DFT results

Compound  Symmetry  System  Method  Result
Ti3AlC  R-3m  S substituting for C, 1 in 7  r2SCAN+D3(BJ)  average DOS within approximately ±0.4 eV of the Fermi level 0.746 states/eV per atom
Sr₄Mg₃Al (110)  P4/mmm  5.7 Å thick film  HSE  theoretical E_g 0.0 eV